First-principles data

Compound; Space group; Functional; Average volume per atom [Å^3/atom]
LuFe2Ge2; I4/mmm; r²SCAN; 16.1